[PBE] Nb7MoN8 (Pmm2), (010)-plane biaxial strain: -0.8%: density of states within about 0.4 eV of the Fermi level = 0.214 states/eV per atom, energy relative to the unstrained cell = 3.024 meV/atom, mean in-plane stress, positive in tension = -5.675 GPa
[PBEsol] Pa3Sb4 (I-43d), +1% uniaxial strain along [110], other dimensions held: density of states within about 0.4 eV of the Fermi level = 2.205 states/eV per atom, energy relative to the unstrained cell = 1.418 meV/atom, uniaxial stress, positive in tension = 1.557 GPa